Formula & Case & Method & Remark & Energy relative to the wurtzite phase [meV per formula unit] \\
\hline
layered hexagonal (held flat) ZnO with Y on 8.33% of the cation sites and compensating vacancies on 4.17% of the cation sites & stress-free, one quasi-random Zn42Y4O48 cell & DFT-r2SCAN & not checked against measurements & 117.2 \\